Q: What does PBEsol give for Ga3Si5P2 (R3m)?
A: The mean linear thermal expansion coefficient at room temperature (full QHA, PBEsol) is 2.6 ×10⁻⁶ K⁻¹ and the fraction of the positive thermal expansion canceled by negative-Grüneisen modes at room temperature (PBEsol) is 51 %.